DFT results

| Formula | Symmetry | System | Functional | Remark | Result | measured |
|---|---|---|---|---|---|---|
| InSe | C2/m | -3% uniaxial strain along [001] | HSE06+D3 | - | theoretical lowest direct band-gap energy E<sub>dir</sub> 2.006 eV; strain energy per atom 0.381 meV per atom; uniaxial stress (tension positive) -0.244 GPa | unstrained InSe (hexagonal layered): smallest direct gap = 1.4 eV |
| Ba<sub>2</sub>CoAuN | P4/mmm, #123 | at 4.5 GPa | PBEsol | without LO-TO splitting | top zone-centre optical mode 867 cm-1 | - |
| In<sub>6</sub>P<sub>3</sub>SbAs<sub>2</sub> | C2/m, #12 | - | GAM | - | electronic density of states near the Fermi level (within about 0.4 eV) 0.481 states/eV per atom | - |
| Al7P6Sb | R3m | - | HISS | - | theoretical lowest direct band-gap energy E<sub>dir</sub> 1.769 eV | - |
| FeAu<sub>7</sub> | Fm-3m, #225 | - | PBEsol | not the ground state | net spin moment 0.39 Bohr magnetons per atom | - |
| Mg<sub>4</sub>AgAl | I422, #97 | - | WC | - | electronic density of states near the Fermi level (within about 0.2 eV) 0.406 states/eV per atom | - |
| Y<sub>3</sub>ScO | Pm-3m, #221 | - | r²SCAN | - | lattice parameter along the a axis 4.875 angstrom; ρ 4.696 g cm⁻³; average nearest-neighbor distance 2.639 angstrom; mean separation ⟨d⟩ between scandium and its 12 closest neighbors 3.447 angstrom | - |
| Ga2Al2Te5Se | Cm | - | HSE06+D3(BJ) | - | theoretical lowest direct band-gap energy E<sub>dir</sub> 1.304 eV | - |
| CaZn<sub>3</sub>Ga | I4mm, #107 | - | PET-OMat-S (machine-learned potential) | - | stiffness matrix element C44 22.20 GPa; ν<sub>H</sub> 0.341; polycrystalline P-wave velocity 3.966 km s⁻¹; aggregate shear-wave velocity V<sub>S</sub> 1.950 km s⁻¹; Θ<sub>D</sub> (elastic) 242.3 K | - |
| Sc<sub>4</sub>NSe<sub>3</sub> | Cmmm, #65 | - | r²SCAN | - | theoretical energy band gap 0.00 eV | - |
| CdHg<sub>2</sub>Zn<sub>2</sub>S<sub>5</sub> | R3m, #160 | lattice fixed to that of MgHg<sub>2</sub>Zn<sub>2</sub>S<sub>5</sub> | DSH | - | theoretical energy band gap 1.90 eV | - |
| Ti<sub>3</sub>P | Pm-3n, #223 | - | r²SCAN+SOC | - | mean atomic volume 14.7 A^3/atom | - |
| Bi<sub>6</sub>O<sub>8</sub>S | R-3, #148 | - | r²SCAN | - | stiffness matrix element C33 47.84 GPa; stiffness matrix element C44 15.51 GPa; ν<sub>H</sub> 0.065; polycrystalline P-wave velocity 2.387 km s⁻¹; aggregate shear-wave velocity V<sub>S</sub> 1.628 km s⁻¹; Θ<sub>D</sub> (elastic) 199.0 K | - |
| LaMn<sub>2</sub>AlGaC | P4mm, #99 | - | HSE06 | - | net spin moment 1.01 Bohr magnetons per atom | - |
| CsKZrF6 | P312 | - | WC | doubtful: it includes the strain energy of another functional's geometry | ΔH<sub>f</sub> -3.43 eV per atom | - |
| In<sub>4</sub>As<sub>3</sub>Bi | Amm2, #38 | - | PET-OMAD-S (machine-learned potential) | - | G<sub>H</sub> 19.89 GPa; polycrystalline Young's modulus (Hill) 52.18 GPa; ν<sub>H</sub> 0.311; polycrystalline P-wave velocity 3.457 km s⁻¹; aggregate shear-wave velocity V<sub>S</sub> 1.809 km s⁻¹; Θ<sub>D</sub> (elastic) 192.8 K | - |
| HgCd<sub>3</sub>STe<sub>3</sub> | P3m1, #156 | - | HSE06 | - | mean atomic volume 32.8 A^3/atom | - |
| NbRu2RhAl2 | P4mm | - | PET-OMat-S (machine-learned potential) | without LO-TO splitting | top zone-centre optical mode 375 cm-1 | - |
| Sc<sub>3</sub>Si | Pm-3m, #221 | lattice fixed to that of Sc<sub>3</sub>Ga | r²SCAN | - | average nearest-neighbor distance 3.095 angstrom; average Si-site bond length (12 nearest neighbors) 3.095 angstrom | - |
| berndtite (SnS<sub>2</sub>) | P-3m1, #164 | under biaxial strain of +0.8% in the (10-10) plane | rVV10 | - | strain energy per atom 0.729 meV per atom; average in-plane stress (tensile positive) 0.608 GPa | - |
| In<sub>2</sub>GaAlP<sub>4</sub> | R3m, #160 | lattice fixed to that of In<sub>2</sub>GaAlAs<sub>4</sub> | HSE06 | - | theoretical energy band gap 1.20 eV | unstrained Al0.25Ga0.25In0.5P (alloy, F-43m): band gap = 2.25 eV (disordered alloy, at direct-indirect crossover composition) |
| CdPbGePAs | P1, #1 | - | r²SCAN | - | electronic density of states near the Fermi level (within about 0.4 eV) 0.100 states/eV per atom; ω<sub>max</sub>(Γ) of the simulation cell 311.7 cm-1 | - |
| TiHfAu | P-3m1 | - | r²SCAN+rVV10 | - | mean atomic volume 17.9 A^3/atom | - |
| Ti<sub>4</sub>ZnCoN<sub>2</sub> | Amm2, #38 | under biaxial strain of +2.4% in the (010) plane | PET-OMat-S (machine-learned potential) | - | mean atomic volume 12.6 A^3/atom | - |